First-principles data

(001) tetragonal CuGa3P2S2 surface in P-4m2, slab: large by the study of adsorption in HSE06 (starting from r2SCAN's structures) => adsorption energy E_ads of CO calculated with the HSE06 hybrid functional -0.49 eV